DFT results

Compound; Space group; System; Method; Remark; Result
isolated Al adatom at the A step of stepped Mg(0001) (square microfacet); -; -; transition-state theory on RPBE with r2SCAN+rVV10's prefactor; "the same calculation in r2SCAN+rVV10 missed its lab check on barriers; the adatom is metastable, as it's lower once it enters or rearranges the surface; only a scale, as the barrier is under 3 kT"; "adatom jump rate per path on the terrace at 25 °C 1.7e+11 s⁻¹; adatom jump rate per path on the terrace at 100 °C 2.9e+11 s⁻¹; adatom jump rate per path on the terrace at 250 °C 5.4e+11 s⁻¹; adatom jump rate per path on the terrace at 400 °C 7.6e+11 s⁻¹"
Mo on Si's site near the interface of amorphous SiO2 on monolayer MoS2; -; 4.2 Å into the amorphous SiO2 from interface 2, at a site bonded to 4 O, Fermi level at the VBM of monolayer MoS2, against bcc Mo and Si; HISS; "one site in one model; a hybrid's energy for a metal is a doubtful reference; not checked against measurements"; "formation energy of the defect with charge q = +1 4.17 eV; formation energy of the defect with charge q = 0 4.50 eV"
an extra Mn atom in hydrogenated amorphous silicon nitride (SiN:H) with 20% H; -; charge +1, Fermi level at mid-gap, mean over cells' lowest sites; DD-PBE0 on r2SCAN geometries; "not checked against measurements; the glass is a bond-switching model; charge or spin leaves the guest in some cells; the guest binds to a flaw of the glass in some cells"; solution energy referenced to the isolated Mn atom -1.26 eV
wurtzite AlN; P63mc; Mn on Al's site, charge +1, spin 3/2, about Cs symmetry, nucleus: Al with 4 N at 1.87 to 1.94 Å, 3.05 Å from the atom with the most spin, mean of 2 alike; HSE06; the isotropic part lacks core polarization; "smallest-magnitude principal component of A(²⁷Al) 2.66 MHz; principal ²⁷Al hyperfine coupling of second-largest magnitude 2.86 MHz; largest-magnitude principal value of the ²⁷Al hyperfine tensor 5.19 MHz"
MgO; Fm-3m; Ti on Mg's site next to a vacancy of Mg, charge +1, spin 1/2, about Cs symmetry, nucleus: Ti with 6 O at 1.87 to 2.11 Å, part of the defect, 4.57 Å from the atom with the most spin; HSE06; "transition-metal guests' couplings missed their lab check; HSE06, which gave the structure, may spread the hole too far"; "smallest-magnitude principal value of the ⁴⁷Ti hyperfine tensor 0.01 MHz; principal titanium-47 hyperfine parameter of intermediate magnitude 0.02 MHz; principal value of A(⁴⁷Ti) with the largest magnitude -0.10 MHz; core spin-polarisation contribution to the ⁴⁷Ti Fermi contact term -0.04 MHz"
amorphous Ga2O3; -; "O atom (bonded to 3 Ga; 2.59 Å from the defect) at an O vacancy holding one H (charge +1; as H on metal; the missing O was bonded to 3 Ga; nearest metals Ga at 1.8 Å, Ga at 2.2 Å, Ga at 2.3 Å, Ga at 3.1 Å and Ga at 3.6 Å)"; r²SCAN; "not checked against measurements; a learned potential made the glass; without the cell's charged background, about 0.2 eV higher per unit of positive charge; with the core hole its sign may differ"; "initial-state O 1s binding energy relative to the average for oxygen in the defect-free film -0.12 eV; initial-state O 1s core-level binding energy shift relative to the same atom in the defect-free structure 0.11 eV"
bond-breaking step CH3OH* → CH2OH* + hydrogen adatom on ruthenium (0001) with a preadsorbed CH2CHCH2 density of 2.9 nm⁻²; -; 1.02 nm² of surface per periodic cell; r2SCAN+rVV10//rev-vdW-DF2; "the same calculation in rev-vdW-DF2 missed its lab check on clean surfaces' barriers; any barrier to entering the layer is left out"; saddle-point energy with respect to the gaseous reactant 0.09 eV
In-doped wurtzite GaN with In on 8.33% of cation sites; -; biaxially strained (-2%) (0001) film, single Ga44In4N48 SQS, coherent polarization reversal through the layered hexagonal phase; GGA-PBEsol; not checked against measurements; "ferroelectric switching barrier 629.2 meV per formula unit; total energy change on polarization reversal with the dopant configuration frozen 0.0 meV per formula unit; Ps along c (ΔP/2) 139.5 μC cm⁻²"
polar orthorhombic hafnia; Pca21; nearest-neighbor Zr_Hf–F_O pair, charge 0, spin 1/2, on the O site with 3 Hf at a mean 2.10 Å, about C1 symmetry, nucleus: Zr with 6 O at 2.10 to 2.38 Å and 1 F at 2.21 Å, part of the defect and with the most spin; r2SCAN on HSE06 geometries; "hardly checked against measurements for such a metal; much of the isotropic part may be the PAW potential's error; the isotropic part is numerically unsure by about 3 MHz; the electron may be partly the host's own; the orbital term is left out, and may be large; the isotropic part lacks core polarization; in a test radical the isotropic part was over 25% off the all-electron value"; isotropic ⁹¹Zr HFCC 82.4 MHz
InN (0001) face covered with adsorbed hydrogen; -; "reaction GaCl3(g) + H* → GaCl2* + HCl(g) (exchange with a surface group; the molecule's Cl atom bonds to the surface group's H atom, and the rest of the molecule stays on the surface) at a surface In atom, 75% H coverage of the top-layer atoms, lateral cell area 1.30 nm²"; r2SCAN+rVV10; not checked against measurements; "adsorption energy of the reactant before it reacts (negative values mean binding) -1.73 eV; ΔE_rxn from the separated reactants to the separated products -1.15 eV"
an O vacancy near the interface of Al2O3 on Ge(001); -; 0.4 Å into the amorphous Al2O3 from interface 1, the upper (001) face of Ge against Al2O3; HSE06; "one site in one model; shallow levels aren't counted"; stable charge q for EV ≤ EF ≤ EC of Ge 0.00 e
BP (F-43m) with Cd on 1.56% of the B sites (6.7×10²⁰ cm⁻³); -; periodic array of neutral dopants, at the undoped r2SCAN lattice, site symmetry -43m; r²SCAN; not checked against measurements; "avg. NN bond length at the Cd atom 2.300 angstrom; off-centre displacement of cadmium 0.00 angstrom; mean undoped-host bond length at the substitution site 1.964 angstrom"